Computed values

When cubic Fe$_{2}$TiSi (space group Fm$\bar{3}$m, no. 225) (temperature: 600, doping: 21) is calculated with r2SCAN with spin-orbit coupling, the electron conductivity effective mass at n = 10²¹ cm⁻³ and 600 K is 2.34 m0, the (S²σ)_max for electron doping (CRTA, τ = 10 fs, T = 600 K) is 73.1 μW/(cm K²), the best-axis power factor S²σ at optimal electron doping at 600 K for a relaxation time of 10 fs is 73.1 μW/(cm K²), the conductivity effective mass m*$_{c}$ at 600 K for a hole concentration of 10²¹ cm⁻³ is 1.05 m0, the maximum p-type power factor at 600 K (τ = 10 fs) is 34.3 μW/(cm K²) and the best-axis power factor S²σ at optimal hole doping at 600 K for a relaxation time of 10 fs is 34.3 μW/(cm K²). When full-Heusler Fe$_{2}$TiGe (temperature: 600, doping: 21) is calculated with r2SCAN with spin-orbit coupling, the electron conductivity effective mass at n = 10²¹ cm⁻³ and 600 K is 2.56 m0, the (S²σ)_max for electron doping (CRTA, τ = 10 fs, T = 600 K) is 69.6 μW/(cm K²), the best-axis power factor S²σ at optimal electron doping at 600 K for a relaxation time of 10 fs is 69.6 μW/(cm K²), the conductivity effective mass m*$_{c}$ at 600 K for a hole concentration of 10²¹ cm⁻³ is 0.82 m0, the maximum p-type power factor at 600 K (τ = 10 fs) is 20.6 μW/(cm K²) and the best-axis power factor S²σ at optimal hole doping at 600 K for a relaxation time of 10 fs is 20.6 μW/(cm K²).